First-principles data

PET-OMat-S (machine-learned potential) predicts that YNi3Si2 in P6/mmm has an elastic modulus C44 of 81.01 GPa, a ν (Hill average) of 0.287, a longitudinal sound velocity vl (polycrystalline) of 6.264 km s⁻¹, an aggregate shear-wave velocity VS of 3.426 km s⁻¹ and a Debye temperature derived from elastic moduli of 472.9 K.
PET-OMAD-S (machine-learned potential) gives Cs2TlGaCl6 in P4/mmm an elastic modulus C44 of 7.75 GPa, a ν (Hill average) of 0.319, a longitudinal sound velocity vl (polycrystalline) of 3.122 km s⁻¹, an aggregate shear-wave velocity VS of 1.608 km s⁻¹ and a Debye temperature derived from elastic moduli of 172.7 K.
PET-MAD-S 1.6 (machine-learned potential) predicts that NaIn3As2S2 in P-4m2 has an elastic modulus C44 of 16.18 GPa, a ν (Hill average) of 0.339, a longitudinal sound velocity vl (polycrystalline) of 3.883 km s⁻¹, an aggregate shear-wave velocity VS of 1.915 km s⁻¹ and a Debye temperature derived from elastic moduli of 211.7 K.
SevenNet-l3i5 (machine-learned potential) gives K3SiH7 in P4/mbm an elastic modulus C44 of 7.99 GPa, a ν (Hill average) of 0.180, a longitudinal sound velocity vl (polycrystalline) of 3.307 km s⁻¹, an aggregate shear-wave velocity VS of 2.065 km s⁻¹ and a Debye temperature derived from elastic moduli of 268.3 K.
PET-OMat-S (machine-learned potential) predicts that Ir4ZnGa3 in R-3m has an elastic modulus C44 of 90.87 GPa, a ν (Hill average) of 0.318, a longitudinal sound velocity vl (polycrystalline) of 4.649 km s⁻¹, an aggregate shear-wave velocity VS of 2.402 km s⁻¹ and a Debye temperature derived from elastic moduli of 331.0 K.
PET-OMat-S (machine-learned potential) predicts that TiAlBr6 in R-3 has an elastic modulus C44 of 27.68 GPa, a ν (Hill average) of 0.178, a longitudinal sound velocity vl (polycrystalline) of 3.621 km s⁻¹, an aggregate shear-wave velocity VS of 2.267 km s⁻¹ and a Debye temperature derived from elastic moduli of 248.1 K.
r²SCAN predicts that VPd7 in Fm-3m has an elastic modulus C44 of 90.50 GPa, a max. atomic spin moment ms of 2.162 μB, a ν (Hill average) of 0.345, a longitudinal sound velocity vl (polycrystalline) of 4.862 km s⁻¹, an aggregate shear-wave velocity VS of 2.365 km s⁻¹ and a Debye temperature derived from elastic moduli of 322.1 K.
PET-MAD-S 1.6+D3(BJ) (machine-learned potential) predicts that RbAgC2 in P4/mmm has an elastic modulus C44 of 2.07 GPa and a ν (Hill average) of 0.301.
PET-OMat-S (machine-learned potential) predicts that LaIrGa5 in P4/mmm has an elastic modulus C44 of 57.39 GPa, a ν (Hill average) of 0.232, a longitudinal sound velocity vl (polycrystalline) of 4.295 km s⁻¹, an aggregate shear-wave velocity VS of 2.536 km s⁻¹ and a Debye temperature derived from elastic moduli of 308.4 K.
GGA-PBEsol gives Co2NiPt2 in R3m (lattice fixed to that of Co2NiAl2) an elastic modulus C44 of 25.18 GPa and a max. atomic spin moment ms of 1.790 μB.
PET-OMat-S (machine-learned potential) gives Cu6CoNi in P-6m2 an elastic modulus C44 of 44.59 GPa, a ν (Hill average) of 0.335, a longitudinal sound velocity vl (polycrystalline) of 5.095 km s⁻¹, an aggregate shear-wave velocity VS of 2.539 km s⁻¹ and a Debye temperature derived from elastic moduli of 375.5 K.
GGA-PBEsol gives VNbFe4 in F-43m (remark: doubtful) an elastic modulus C44 of 130.0 GPa, a max. atomic spin moment ms of 0.957 μB, a ν (Hill average) of 0.269, a longitudinal sound velocity vl (polycrystalline) of 6.509 km s⁻¹, an aggregate shear-wave velocity VS of 3.657 km s⁻¹ and a Debye temperature derived from elastic moduli of 531.3 K.
SevenNet-0 (machine-learned potential) gives Ni2CuIn4 in R-3m (lattice fixed to that of Ni2AuIn4) an elastic modulus C44 of 23.16 GPa, a ν (Hill average) of 0.369, a longitudinal sound velocity vl (polycrystalline) of 3.362 km s⁻¹, an aggregate shear-wave velocity VS of 1.533 km s⁻¹ and a Debye temperature derived from elastic moduli of 189.5 K.
MACE-MPA-0 (machine-learned potential) predicts that LaCrN2 in P3_121 has an elastic modulus C44 of 64.65 GPa, a ν (Hill average) of 0.333, a longitudinal sound velocity vl (polycrystalline) of 5.784 km s⁻¹, an aggregate shear-wave velocity VS of 2.891 km s⁻¹ and a Debye temperature derived from elastic moduli of 397.0 K.
PET-OMat-S (machine-learned potential) gives Ta4NbW5 in P4/mmm an elastic modulus C44 of 56.35 GPa, a ν (Hill average) of 0.375, a longitudinal sound velocity vl (polycrystalline) of 4.351 km s⁻¹, an aggregate shear-wave velocity VS of 1.944 km s⁻¹ and a Debye temperature derived from elastic moduli of 253.4 K.
PET-OMAD-S (machine-learned potential) gives HfTa3Si2C6 in P3m1 an elastic modulus C44 of 50.26 GPa, a ν (Hill average) of 0.335, a longitudinal sound velocity vl (polycrystalline) of 5.740 km s⁻¹, an aggregate shear-wave velocity VS of 2.857 km s⁻¹ and a Debye temperature derived from elastic moduli of 405.3 K.